1. copper (Cu) (Fm-3m), Mn-O pair (Mn on Cu's site and interstitial O), 108-site cell, d_pair = 1.90 Å, 4 host neighbors in common, CN(O–Cu) = 5: r²SCAN μ(Mn) 3.84 μB, μ(O) 0.05 μB
2. molybdenum phosphide (MoP) (P-6m2), Mn_i migration: RPBE on r2SCAN geometries magnetic moment of Mn at the transition state 1.74 μB